Computed values

According to r2SCAN+rVV10, Ba4LaS5 [No. 87] (remark: metallic, and in good metals electrons carry most of the heat) has a B/G ratio of 1.79, a v_l of 4.49 km s⁻¹, a S-wave velocity V_S of 2.54 km s⁻¹, an average sound speed v_avg of 2.82 km s⁻¹, a θ_D of 268 K and a minimum phonon thermal conductivity of 0.54 W/(m K).
At the DFT (r2SCAN) level, HfZrCoRh [No. 216] (remark: metallic, and in good metals electrons carry most of the heat) shows a B/G ratio of 2.57, a v_l of 4.80 km s⁻¹, a S-wave velocity V_S of 2.43 km s⁻¹, an average sound speed v_avg of 2.72 km s⁻¹, a θ_D of 315 K and a minimum phonon thermal conductivity of 0.81 W/(m K).
According to DFT (r2SCAN), Ba2Pd6ZnSi [R-3m] (remark: metallic, and in good metals electrons carry most of the heat) has a B/G ratio of 3.47, a v_l of 3.93 km s⁻¹, a S-wave velocity V_S of 1.79 km s⁻¹, an average sound speed v_avg of 2.02 km s⁻¹, a θ_D of 218 K and a minimum phonon thermal conductivity of 0.55 W/(m K).
At the DFT (r2SCAN) level, Y2MgInN [P4/mmm] (remark: metallic, and in good metals electrons carry most of the heat) shows a B/G ratio of 1.28, a v_l of 5.80 km s⁻¹, a S-wave velocity V_S of 3.58 km s⁻¹, an average sound speed v_avg of 3.95 km s⁻¹, a θ_D of 431 K and a minimum phonon thermal conductivity of 0.97 W/(m K).
According to DFT (r2SCAN), NaCdAlF6 [No. 62] has a B/G ratio of 2.29, a v_l of 5.01 km s⁻¹, a S-wave velocity V_S of 2.63 km s⁻¹, an average sound speed v_avg of 2.94 km s⁻¹, a θ_D of 378 K and a minimum phonon thermal conductivity of 1.1 W/(m K).
At the DFT (r2SCAN) level, Ba3InHf2O9 [No. 164] (remark: metallic, and in good metals electrons carry most of the heat) shows a B/G ratio of 1.84, a v_l of 5.71 km s⁻¹, a S-wave velocity V_S of 3.21 km s⁻¹, an average sound speed v_avg of 3.57 km s⁻¹, a θ_D of 432 K and a minimum phonon thermal conductivity of 1.1 W/(m K).
According to DFT (r2SCAN), Ca3In11 [No. 71] (remark: metallic, and in good metals electrons carry most of the heat) has a B/G ratio of 4.61, a v_l of 3.00 km s⁻¹, a S-wave velocity V_S of 1.23 km s⁻¹, an average sound speed v_avg of 1.39 km s⁻¹, a θ_D of 138 K and a minimum phonon thermal conductivity of 0.34 W/(m K).
According to DFT (r2SCAN), KAgCO3 [Ibca] has a B/G ratio of 2.28, a v_l of 3.96 km s⁻¹, a S-wave velocity V_S of 2.08 km s⁻¹, an average sound speed v_avg of 2.33 km s⁻¹, a θ_D of 285 K and a minimum phonon thermal conductivity of 0.77 W/(m K).